Calculated properties

formula	symmetry	system	functional	D(E) averaged from about 0.4 eV below to about 0.4 eV above EF [states/eV per atom]
tetragonal Al4Ba	I4/mmm, No. 139	neutral vacant Ba site, periodic cell with 25 atoms	PBE+D4	0.316